First-principles data

[HISS + one-dimensional multiphonon theory with HSE06 coupling] diamond cubic Si [Fd-3m], Cd at a substitutional site, net magnetization 2 μB (q = 0), 1 μB (q = -1) (remark: the spin is unsure; from an extrapolated curve; other routes probably dominate; such values missed their lab check badly, and real capture can be far faster): σp(T = 300 K) for direct multiphonon capture of a hole at a defect of charge -1 = 6e-19 cm²
[PBE0-D3(BJ)//ωB97X-D3(BJ)] the gas-phase ligand exchange SiBr4 + SiH(CH3)3 → SiHBr3 + SiBr(CH3)3 (remark: not checked against measurements): ΔHr(T = 298 K) = -31.5 kJ/mol
[DD-PBE0 on HSE06 geometries] monoclinic ZrO2 [P21/c], N incorporated on the O sublattice adjacent to Si incorporated on the Zr sublattice, charge +2, spin 1/2, on the O site with 3 Zr at a mean 2.09 Å, about C1 symmetry, nucleus: O with 3 Zr at 2.05 to 2.15 Å, 2.69 Å from the atom with the most spin (remark: the sign means little, as η is near 1): ¹⁷O NQCC = 0.85 MHz
[DD-PBE0 on HSE06 geometries] MgO [Fm-3m], Ga incorporated on the Mg sublattice adjacent to Na incorporated on the Mg sublattice, spin-1/2 center with charge -1 and roughly C_2v symmetry (remark: this charge is never the stable one): combined contribution of all gallium atoms to the net spin magnetisation = 0.41 electrons, combined contribution of all magnesium atoms to the net spin magnetisation = 0.08 electrons, combined contribution of all sodium atoms to the net spin magnetisation = 0.00 electrons, combined contribution of all oxygen atoms to the net spin magnetisation = 0.51 electrons